Relaxed structures from a DFT study of NHN adsorbed on Rh(100)

They can include metastable forms and reference structures, such as a clean host or a free molecule. Learned potentials proposed many of the starting structures, and made any amorphous part.

A slab (HN2Rh80), relaxed in rev-vdW-DF2 with the first 48 atoms held:
83
Lattice="10.7803 0 0 0 10.7803 0 0 0 22.5" pbc="T T F"
Rh 0 0 6
Rh 2.695 0 6
Rh 5.39 0 6
Rh 8.085 0 6
Rh 0 2.695 6
Rh 2.695 2.695 6
Rh 5.39 2.695 6
Rh 8.085 2.695 6
Rh 0 5.39 6
Rh 2.695 5.39 6
Rh 5.39 5.39 6
Rh 8.085 5.39 6
Rh 0 8.085 6
Rh 2.695 8.085 6
Rh 5.39 8.085 6
Rh 8.085 8.085 6
Rh 1.347 1.347 7.906
Rh 4.043 1.347 7.906
Rh 6.738 1.347 7.906
Rh 9.433 1.347 7.906
Rh 1.347 4.043 7.906
Rh 4.043 4.043 7.906
Rh 6.738 4.043 7.906
Rh 9.433 4.043 7.906
Rh 1.347 6.738 7.906
Rh 4.043 6.738 7.906
Rh 6.738 6.738 7.906
Rh 9.433 6.738 7.906
Rh 1.347 9.433 7.906
Rh 4.043 9.433 7.906
Rh 6.738 9.433 7.906
Rh 9.433 9.433 7.906
Rh 0 0 9.811
Rh 2.695 0 9.811
Rh 5.39 0 9.811
Rh 8.085 0 9.811
Rh 0 2.695 9.811
Rh 2.695 2.695 9.811
Rh 5.39 2.695 9.811
Rh 8.085 2.695 9.811
Rh 0 5.39 9.811
Rh 2.695 5.39 9.811
Rh 5.39 5.39 9.811
Rh 8.085 5.39 9.811
Rh 0 8.085 9.811
Rh 2.695 8.085 9.811
Rh 5.39 8.085 9.811
Rh 8.085 8.085 9.811
Rh 1.345 1.348 11.723
Rh 6.741 1.348 11.723
Rh 9.433 1.346 11.724
Rh 4.043 1.357 11.727
Rh 1.351 4.047 11.728
Rh 4.043 4.04 11.735
Rh 6.735 4.047 11.728
Rh 9.433 4.046 11.732
Rh 1.347 6.73 11.73
Rh 4.043 6.739 11.73
Rh 6.738 6.73 11.73
Rh 9.433 6.737 11.739
Rh 1.355 9.423 11.737
Rh 4.043 9.445 11.728
Rh 6.73 9.423 11.737
Rh 9.433 9.428 11.734
Rh 2.689 0.02 13.549
Rh 5.396 0.02 13.549
Rh 2.688 2.69 13.55
Rh 5.398 2.69 13.55
Rh 0.002 0.003 13.551
Rh 8.083 0.003 13.551
Rh 0.003 2.695 13.552
Rh 8.082 2.695 13.551
Rh 0.005 5.383 13.551
Rh 8.08 5.383 13.551
Rh 0.001 8.089 13.552
Rh 2.668 8.122 13.631
Rh 5.417 8.122 13.632
Rh 8.085 8.088 13.552
Rh 2.669 5.396 13.681
Rh 5.416 5.396 13.681
N 4.043 6.041 14.93
N 4.042 7.404 14.994
H 4.042 7.75 15.965

A slab (HN2Rh80), relaxed in rev-vdW-DF2 with the first 48 atoms held:
83
Lattice="10.7803 0 0 0 10.7803 0 0 0 22.5" pbc="T T F"
Rh 0 0 6
Rh 2.695 0 6
Rh 5.39 0 6
Rh 8.085 0 6
Rh 0 2.695 6
Rh 2.695 2.695 6
Rh 5.39 2.695 6
Rh 8.085 2.695 6
Rh 0 5.39 6
Rh 2.695 5.39 6
Rh 5.39 5.39 6
Rh 8.085 5.39 6
Rh 0 8.085 6
Rh 2.695 8.085 6
Rh 5.39 8.085 6
Rh 8.085 8.085 6
Rh 1.347 1.347 7.906
Rh 4.043 1.347 7.906
Rh 6.738 1.347 7.906
Rh 9.433 1.347 7.906
Rh 1.347 4.043 7.906
Rh 4.043 4.043 7.906
Rh 6.738 4.043 7.906
Rh 9.433 4.043 7.906
Rh 1.347 6.738 7.906
Rh 4.043 6.738 7.906
Rh 6.738 6.738 7.906
Rh 9.433 6.738 7.906
Rh 1.347 9.433 7.906
Rh 4.043 9.433 7.906
Rh 6.738 9.433 7.906
Rh 9.433 9.433 7.906
Rh 0 0 9.811
Rh 2.695 0 9.811
Rh 5.39 0 9.811
Rh 8.085 0 9.811
Rh 0 2.695 9.811
Rh 2.695 2.695 9.811
Rh 5.39 2.695 9.811
Rh 8.085 2.695 9.811
Rh 0 5.39 9.811
Rh 2.695 5.39 9.811
Rh 5.39 5.39 9.811
Rh 8.085 5.39 9.811
Rh 0 8.085 9.811
Rh 2.695 8.085 9.811
Rh 5.39 8.085 9.811
Rh 8.085 8.085 9.811
Rh 4.037 1.347 11.729
Rh 9.434 1.346 11.738
Rh 1.335 1.36 11.741
Rh 6.748 1.357 11.746
Rh 1.341 4.04 11.729
Rh 4.037 4.043 11.728
Rh 6.736 4.037 11.737
Rh 9.432 4.044 11.749
Rh 1.352 6.741 11.714
Rh 4.053 6.741 11.724
Rh 6.756 6.716 11.748
Rh 9.435 6.743 11.719
Rh 1.353 9.443 11.721
Rh 4.046 9.434 11.724
Rh 6.736 9.426 11.726
Rh 9.434 9.436 11.726
Rh 5.348 2.693 13.546
Rh 2.707 5.398 13.545
Rh 0.053 5.456 13.541
Rh 0.009 8.1 13.543
Rh 2.697 8.088 13.547
Rh 8.086 10.74 13.547
Rh 2.691 0.002 13.552
Rh 2.678 2.696 13.552
Rh 5.381 5.392 13.554
Rh 8.109 5.433 13.637
Rh 5.391 8.084 13.552
Rh 8.088 8.083 13.553
Rh 0.006 10.769 13.551
Rh 5.385 10.773 13.553
Rh 7.958 2.59 13.701
Rh 0.016 2.76 13.677
N 9.447 3.077 15.039
N 8.588 4.084 15.106
H 8.14 4.158 16.033
